Computed values

CuPtCoTi (space group Pmmm), zinc dopant on a platinum site, 1 in 8 / r²SCAN+SOC / density of states within about 0.4 eV of the Fermi level: 0.579 states/eV per atom
Hf2TiInC (space group P2/m), Ga substituting for In, 1 in 6 / GGA-PBEsol (remark: doubtful: it relaxed to a cell whose proportions differ from the given one's by over 8%) / substitution energy: -0.39 eV
La5Au (space group P4/mmm) / r²SCAN / density of states within about 0.4 eV of the Fermi level: 1.347 states/eV per atom
GeSi₂ (space group P6₃/mmc), antimony dopant on a germanium site, 1 in 12 / AM05 (remark: doubtful: it includes the strain energy of another functional's geometry) / substitution energy: 0.94 eV
PtB, (11-20) thin film, about 9 Å thick, with Ni for the outermost Pt / vdW-DF2 / density of states within about 0.2 eV of the Fermi level: 0.232 states/eV per atom
TiSe (space group P-6m2), iodine dopant on a selenium site, 1 in 18 / GGA-PBEsol / density of states within about 0.4 eV of the Fermi level: 0.430 states/eV per atom
Zn₂PtZr (space group F-43m), silver dopant on a zinc site (next to 4 Pt and 4 Zn), 1 in 16 / GGA-PBEsol / substitution energy: 0.62 eV
Sn3Si5 (space group P-4m2), Al substituting for Sn (site 2 of 2), 1 in 12 / GGA-PBEsol / substitution energy: 0.17 eV